monoclinic Sc₄YN₅ in C2/m, monoclinic | PET-MAD-S 1.6 (machine-learned potential) | shear modulus (Hill average) 151.3 GPa | Young's modulus (Hill average) 354.2 GPa | Poisson's ratio (Hill average) 0.170 | longitudinal speed of sound in a polycrystal 9.000 km/s | transverse speed of sound in a polycrystal 5.675 km/s | elastic Debye temperature 812.8 K
tetragonal Ga₂AlSb₃ in I-4m2, tetragonal, -3% biaxial strain parallel to (001), zero out-of-plane strain | MACE-MPA-0 (machine-learned potential) | lowest optical phonon at the zone centre (negative if imaginary) 51.93 cm⁻¹
GeSn2N4 in P21/m | DFT-PBEsol (remark: doubtful) | hole mass (harmonic mean over directions) 4.349 m_e
trigonal Ge₂SiC in P3m1, trigonal, 1.5 GPa | DFT (LDA) | density of states within about 0.2 eV of the Fermi level 0.425 states/eV per atom | mean Fermi velocity 6.168 10⁵ m/s
rhombohedral AlBNP in R3m, rhombohedral | LAK | density of states within about 0.2 eV of the Fermi level 0.139 states/eV per atom
Mg6SiSnGe in Imm2, +2.4% biaxial strain in the (010) plane | HSEsol (remark: doubtful: the step to a band edge, which was taken from another method's bands, may not hold here) | calculated band gap 0.2 eV
GaAl2P3 in I-4m2 | MACE-MPA-0 (machine-learned potential) | volume 21 Å³/atom
tetragonal ordered ZnS₀.₈Te₀.₂ in I-4m2, tetragonal, (001) in-plane biaxial strain of +0.5% | DFT-PBEsol | volume 21 Å³/atom
rhombohedral MnBi₂P₂I₂ in R-3m, rhombohedral | DFT (LDA) | largest spin moment on one atom 3.991 μB
trigonal Ge₃SSeTe in P3m1, trigonal | MS2 | formation energy -0.1 eV/atom
monoclinic W₃ReS₂Se₆ in Pm, monoclinic | GFN1-xTB (tight binding) (remark: without LO-TO splitting) | highest zone-center phonon frequency 412 cm-1
cubic YAlS₃ in Pm-3m, cubic, 2.5 GPa | SevenNet-l3i5 (machine-learned potential) (remark: without LO-TO splitting) | highest zone-center phonon frequency 436 cm-1
hexagonal WVS₄ in P-6m2, hexagonal, uniaxial strain ∥ [1-100]: -0.5% | DFT-PBE | density of states within about 0.2 eV of the Fermi level 0.280 states/eV per atom | spin polarisation near the Fermi level -39.67 % | largest spin moment on one atom 0.799 μB
monoclinic YAlO₃ (yttrium orthoaluminate) in Cm, monoclinic | DFT-r2SCAN | density 4.409 g/cm³ | mean distance to the nearest neighbour 1.937 Å | lattice constant a 12.55 Å | lattice constant b 3.137 Å | lattice constant c 6.617 Å | β of the conventional cell 108.5 °; vs measured: YAlO3 (Pnma): density = 5.37 g/cm³ (298 K, Ce-activated)
BaCaHf2O6 in P4/mmm | WC (remark: doubtful) | hole mass (harmonic mean over directions) 1.235 m_e
tetragonal ordered Sn₀.₂₅Si₀.₇₅ in P-4m2, tetragonal | PET-OMAD-S (machine-learned potential) | lowest optical phonon at the zone centre (negative if imaginary) 85.39 cm⁻¹